Simulation summary

| formula | system | theory | remark | Bader atomic charge q(O) in the electronic ground state [e] | net Bader charge of the core-ionized oxygen atom, core-hole charge included [e] | Bader electron gain ΔN of the adsorbate in response to core ionization (overestimates the transferred charge) | difference between the highest and lowest initial-state O 1s shifts of like atoms [eV] |
|---|---|---|---|---|---|---|---|
| α-cristobalite SiO2(101) with 4.9 single silanols per nm² | O atom (in CHCl3MoO2; bonded to C and Mo; accepting an H bond from O; one of 2 alike) of the adsorbed product of the step O-MoCl4* + HCOOH → O-MoCl3(O2CH)* + HCl (earlier: MoCl5 binds at O-H and loses Cl as HCl), coverage 0.61 per nm² | r2SCAN on r2SCAN+rVV10 geometries | the product may have lower forms | -1.17 | -0.70 | 0.14 | 0.26 |